First-principles data

Compound; Symmetry; Functional; Result
Pb3P4O13; P-1; r²SCAN; "single-crystal elastic constant C44 31.3 GPa; single-crystal elastic constant C55 30.3 GPa; single-crystal elastic constant C66 25.8 GPa; single-crystal elastic constant C14 8.7 GPa; single-crystal elastic constant C15 9.3 GPa; single-crystal elastic constant C16 2.1 GPa"
HfZr6Zn2; P-1; r²SCAN; "single-crystal elastic constant C24 -15.1 GPa; single-crystal elastic constant C25 -3.8 GPa; single-crystal elastic constant C26 12.3 GPa; single-crystal elastic constant C34 2.9 GPa; single-crystal elastic constant C35 -7.5 GPa; single-crystal elastic constant C36 -5.1 GPa"
PrRuSi; P4/nmm; r²SCAN; "single-crystal elastic constant C11 202 GPa; single-crystal elastic constant C12 70.7 GPa; single-crystal elastic constant C13 43.2 GPa; single-crystal elastic constant C33 78.5 GPa; single-crystal elastic constant C44 31.3 GPa; single-crystal elastic constant C66 102 GPa"
α-MnMoO4-type CrVO4; -; r2SCAN+U; single-crystal elastic constant C46 6.8 GPa
Ca2FeAlAsO3; P4/nmm; r²SCAN; "single-crystal elastic constant C11 189 GPa; single-crystal elastic constant C12 115 GPa; single-crystal elastic constant C13 61.3 GPa; single-crystal elastic constant C33 160 GPa; single-crystal elastic constant C44 77.0 GPa; single-crystal elastic constant C66 116 GPa"
Ta3O6N; Cm; r²SCAN; single-crystal elastic constant C46 -2.4 GPa
Hf2Al3Si2; C2/m; r²SCAN; "single-crystal elastic constant C44 89.8 GPa; single-crystal elastic constant C55 67.3 GPa; single-crystal elastic constant C66 73.8 GPa; single-crystal elastic constant C15 -23.4 GPa; single-crystal elastic constant C25 19.8 GPa; single-crystal elastic constant C35 -10.0 GPa"
Rh4Al; I4/m; r²SCAN; "single-crystal elastic constant C11 362 GPa; single-crystal elastic constant C12 188 GPa; single-crystal elastic constant C13 196 GPa; single-crystal elastic constant C33 344 GPa; single-crystal elastic constant C44 152 GPa; single-crystal elastic constant C66 132 GPa"